Calculated properties

beta-Si3N4, gold incorporated on the silicon sublattice
functional: r2SCAN with HSE06 band edges
highest stable defect charge state: 1 e
minimum stable charge q_min: -3 e

h-BN (P63/mmc), interstitial O
functional: r2SCAN+rVV10 with HSE06 band edges
remark: a further charge may be stable; a lower state may be missing
highest stable defect charge state: 0.00 e
minimum stable charge q_min: -2 e

In3AlAs4 (P-43m), interstitial Mg, an ordered alloy
functional: hybrid DFT (HSE06)
remark: a further charge may be stable; a lower state may be missing; this method missed its lab check
highest stable defect charge state: 2 e
minimum stable charge q_min: 0.00 e

3R-MoS2 (R3m, No. 160), arsenic at an interstitial site
functional: DD-RSH-CAM
remark: a lower state may be missing; a charge may not be stable; a further charge may be stable; this method missed its lab check
highest stable defect charge state: 3 e